Simulation summary

Q: What does rev-vdW-DF2 give for AlHI adsorbed on Al/Sc-terminated Al3Sc(111)?
A: The smallest bond length between Al of the adsorbate and Sc of the surface is 2.68 angstrom, the shortest Al(adsorbate)–Al(surface) bond length is 2.69 angstrom, the smallest bond length between H of the adsorbate and Sc of the surface is 2.05 angstrom, the adsorbate Al–H bond length is 1.68 angstrom and the adsorbate Al–I bond length is 2.49 angstrom.